DFT results

Q: What does r2SCAN give for Au2La8C [C2/m]?
A: The cell volume per atom is 32.3 Å³/atom.

Q: What does r2SCAN+rVV10 give for Np3AgRb2S8 [P1]?
A: The cell volume per atom is 30.2 Å³/atom.

Q: What does r2SCAN give for SrRuOsO6 [P312]?
A: The calculated energy gap is 0.37 eV.

Q: What does r2SCAN give for Ni6SbAs [P4/mmm]?
A: The closest Ni–As contact distance is 2.50 Å, the d_NN(Ni–Ni) is 2.50 Å and the closest Ni–Sb contact distance is 2.57 Å.

Q: What does HSE06 give for C20H20CuN10O8 [P-1]?
A: The magnitude of the largest Cu magnetic moment within atomic spheres is 0.76 μ_B.

Task: estimate the r2SCAN result for Al2GaIr2CoTi3 [Amm2].
Answer: calculated energy gap including spin-orbit interaction 0.00 eV

Q: What does r2SCAN give for In6Sr5 [P-6m2]?
A: The Sr 4d partial density of states at the Fermi level per eV per Sr atom is 0.39, the In 5s partial density of states at the Fermi level per eV per In atom is 0.035 and the In 5p partial density of states at the Fermi level per eV per In atom is 0.44.

Q: What does r2SCAN+rVV10 give for LaCa2N [P4/nmm]?
A: The 450 nm reflectance is 17 %, the 550 nm reflectance is 51 %, the 633 nm reflectance is 65 % and the 650 nm reflectance is 65 %.

Q: What does r2SCAN+rVV10 give for MnGeTe3 [R-3]?
A: The calculated energy gap is 0.00 eV.

Q: What does r2SCAN+rVV10 shifted to the HSE06 gap give for Sn2PuKCl8 [P-1]?
A: The photon energy at which the direct absorption coefficient reaches 1 μm⁻¹ is 4.62 eV, the calculated energy difference ΔE (absorption onset minus band gap) is 1.30 eV, the photon energy at which the direct absorption coefficient reaches 10 μm⁻¹ is 5.81 eV, the direct contribution to the absorption coefficient at 589 nm is 0.00 per μm and the ideal solar cell efficiency η (thickness L = 0.5 μm, direct absorption) is 0.5 %.

Q: What does r2SCAN give for AmAg3F8 [C2/m]?
A: The magnetic moment is 0.00 μB per atom.

Task: estimate the r2SCAN result for Y3RhPt2InGe2 [Amm2].
Answer: 4p orbital population per Ge atom (occupied states) 2.9 and centre of gravity of the occupied Ge 4p states with respect to the Fermi energy -3.03 eV